Computed values

A recoiling P atom in GaP [F-43m] (bonded to 4 Ga, 144-atom cell at 0 K, kicked along [0.32 -0.48 1], 26° from pointing at a bonded neighbour, on a line that passes 1.0 Å from the Ga atom 2.1 Å ahead, one trajectory after a recoil of 39.1 eV) was studied in r²SCAN (remark: not checked against measurements; may be off, as a trajectory didn't conserve energy well), where its maximum potential energy along the trajectory relative to the perfect crystal equals 28.02 eV.